| Crystal | System | Method | Remark | log10[uptake rate on Ru(0001) / uptake rate on SiO₂] at 150 °C | log10[uptake rate on Ru(0001) / uptake rate on SiO₂] at 250 °C |
|---|---|---|---|---|---|
| Ru(0001) (clean) vs. a-SiO₂ (4.1 OH nm⁻²) | initial uptake of bis(ethylcyclopentadienyl)ruthenium after the inhibitor bis(dimethylamino)dimethylsilane (100 Pa; a layer with a one-molecule gap in each cell wherever it stays), P_prec = 10 Pa | transition-state theory on rev-vdW-DF2//r²SCAN+rVV10 (no better than guessing on published processes) | this method missed its lab check on sticking probabilities; first steps on ideal surfaces, not a film's selectivity; one patch of a glass that a learned potential made; the slab has a lower form; this approach missed its lab check on selectivity; uptake on Ru(0001) may be too high; uptake on SiO2 may be too high | 28.1 | 23.1 |